First-principles data

compound	symmetry	theory	refractive index at long wavelengths	electronic permittivity	refractive index at 589 nm	birefringence at long wavelengths	birefringence at 589 nm	Abbe number
C₁₄H₈S₄	P1̄	r2SCAN+rVV10 shifted to the HSE06 gap	2.03	4.10	2.14	0.653	0.806	9.0